With r2SCAN meta-GGA, we obtain for Ag2HgGeSe2S2 (Pc) a cell volume per atom of 24.7 A^3/atom.

With r2SCAN meta-GGA, we obtain for KGdO2 (R-3m) a cell volume per atom of 16.6 A^3/atom.